First-principles data

| crystal | space group | case | functional | result |
|---|---|---|---|---|
| Sr2CaO3 | No. 70 | (010) facet | DFT-r2SCAN | surface formation energy 0.6 J m⁻² |
| Ag3Pb2Cl7 | Cmc21 | - | r²SCAN+rVV10 | bulk elastic modulus 25 GPa |